Computed values

Fe2Co2Pt3 (space group Cmmm, No. 65) by DFT-r2SCAN => lightness in the CIE L*a*b* color space 83, redness (a*) 0.00, CIELAB yellow-blue coordinate b* 1, C* (CIELAB color) 1
CaAu2Al4 (space group Pnma, No. 62) by DFT-r2SCAN => per-atom electron population of the occupied Au(5d) states 9.5, barycentre of the filled part of the Au 5d band referenced to the Fermi energy -5.94 eV, per-atom electron population of the occupied Al(3p) states 2.4, barycentre of the filled part of the Al 3p band referenced to the Fermi energy -3.38 eV
GeV3O9 (space group Cc, No. 9) by r2SCAN+U shifted to the HSE06 gap => computed onset–gap separation (E_onset − E_gap) 0.11 eV, energy at which direct absorption first reaches 10 per micrometre 2.15 eV, direct absorption coefficient at 589 nm 6.5 per μm, ideal solar conversion efficiency of a 0.5 micron thick PV cell without phonon-assisted absorption 21.5 %
Mg4AuGa (space group P4/mmm, No. 123) by DFT-r2SCAN => Fermi-level density of states 0.46 per eV per atom